When gaseous TiCp2Cl2 (name: dichlorobis(cyclopentadienyl)titanium) is calculated with ωB97M-V//ωB97X-D3(BJ), the Ti-centred 3d character of the orbital holding the additional electron in the structurally relaxed anion is 79 %, the Cl-centred 3p character of the orbital holding the additional electron in the structurally relaxed anion is 10 %, the C-centred 2p character of the orbital holding the additional electron in the structurally relaxed anion is 5 %, the weight of the relaxed anion's excess-electron orbital outside the span of the occupied free-atom shells is 5 % and the root-mean-square (RMS) radius of the orbital occupied by the extra electron in the geometry-optimized anion is 1.4 Å.